Compound & Symmetry & Theory & Result \\
\hline
In$_{4}$La$_{5}$ & C2/m & DFT (r2SCAN) & La 5d orbital occupancy per atom 2.0; La 5d-band center vs. E$_{F}$ (occupied states) -1.22 eV; La 4f orbital occupancy per atom 0.1; La 4f-band center vs. E$_{F}$ (occupied states) -0.76 eV; In 5s orbital occupancy per atom 1.2; In 5s-band center vs. E$_{F}$ (occupied states) -5.20 eV \\
Zn$_{6}$VO$_{16}$P$_{3}$ & P1 & DFT (r2SCAN) & Zn 3d orbital occupancy per atom 9.9; centre of gravity of the occupied Zn 3d states with respect to the top of the valence band -4.02 eV; V 3d orbital occupancy per atom 2.9; centre of gravity of the occupied V 3d states with respect to the top of the valence band -3.05 eV; P 3p orbital occupancy per atom 1.0; centre of gravity of the occupied P 3p states with respect to the top of the valence band -5.11 eV \\
RbSe$_{6}$ & C2/c & r2SCAN+rVV10 & Rb 4p orbital occupancy per atom 6.0; Rb 4p-band center vs. E$_{F}$ (occupied states) -11.22 eV; Se 4p orbital occupancy per atom 4.2; Se 4p-band center vs. E$_{F}$ (occupied states) -3.63 eV \\
Rb3Au3As2 & R-3m & r2SCAN+rVV10 & As 4p orbital occupancy per atom 4.2; centre of gravity of the occupied As 4p states with respect to the top of the valence band -1.91 eV \\
GaAuBa$_{2}$Te$_{5}$ & Cmc2$_{1}$ & r2SCAN+rVV10 & Ga 4p orbital occupancy per atom 2.0; Te 5s orbital occupancy per atom 1.8; Te 5s-band center vs. E$_{F}$ (occupied states) -11.46 eV; Te 5p orbital occupancy per atom 4.7; Te 5p-band center vs. E$_{F}$ (occupied states) -2.90 eV \\
Ag$_{2}$RbIBr$_{2}$ & P2$_{1}$/m & r2SCAN+rVV10 & Br 4p orbital occupancy per atom 5.6; centre of gravity of the occupied Br 4p states with respect to the top of the valence band -1.66 eV \\
Zn$_{2}$Ag$_{15}$Y$_{2}$ & R$\bar{3}$m & DFT (r2SCAN) & Y 4d orbital occupancy per atom 1.9; Y 4d-band center vs. E$_{F}$ (occupied states) -2.20 eV; Ag 4d orbital occupancy per atom 9.9; Ag 4d-band center vs. E$_{F}$ (occupied states) -4.94 eV; Zn 3d orbital occupancy per atom 10; Zn 3d-band center vs. E$_{F}$ (occupied states) -7.48 eV \\
PdNi$_{3}$Zr$_{2}$HfAs$_{4}$ & Pm & DFT (r2SCAN) & Pd 4d orbital occupancy per atom 9.2; Pd 4d-band center vs. E$_{F}$ (occupied states) -3.79 eV; As 4s orbital occupancy per atom 1.5; As 4s-band center vs. E$_{F}$ (occupied states) -12.23 eV; As 4p orbital occupancy per atom 3.8; As 4p-band center vs. E$_{F}$ (occupied states) -4.38 eV \\
Ga$_{3}$PdLa$_{4}$ & Pmm2 & DFT (r2SCAN) & La 5d orbital occupancy per atom 2.1; La 5d-band center vs. E$_{F}$ (occupied states) -1.53 eV; La 4f orbital occupancy per atom 0.1; La 4f-band center vs. E$_{F}$ (occupied states) -1.18 eV; Pd 4d orbital occupancy per atom 9.2; Pd 4d-band center vs. E$_{F}$ (occupied states) -3.42 eV \\
C$_{10}$H$_{12}$N$_{2}$O$_{4}$S & P$\bar{1}$ & r2SCAN+rVV10 & C 2p orbital occupancy per atom 2.5; centre of gravity of the occupied C 2p states with respect to the top of the valence band -5.80 eV; H 1s orbital occupancy per atom 0.6; centre of gravity of the occupied H 1s states with respect to the top of the valence band -6.05 eV; O 2p orbital occupancy per atom 4.4; centre of gravity of the occupied O 2p states with respect to the top of the valence band -4.56 eV \\
PdNi$_{5}$Co$_{2}$ & Pbam & DFT (r2SCAN) & Co 3d orbital occupancy per atom 7.7; Co 3d-band center vs. E$_{F}$ (occupied states) -3.14 eV; Ni 3d orbital occupancy per atom 8.8; Ni 3d-band center vs. E$_{F}$ (occupied states) -2.33 eV; Pd 4d orbital occupancy per atom 9.3; Pd 4d-band center vs. E$_{F}$ (occupied states) -3.90 eV \\
Re$_{2}$K$_{4}$OCl$_{10}$ & I4/mmm & r2SCAN+rVV10 & K 3p orbital occupancy per atom 6.0; centre of gravity of the occupied K 3p states with respect to the top of the valence band -13.04 eV; Re 5d orbital occupancy per atom 4.9; centre of gravity of the occupied Re 5d states with respect to the top of the valence band -3.20 eV; O 2p orbital occupancy per atom 4.8; centre of gravity of the occupied O 2p states with respect to the top of the valence band -5.11 eV \\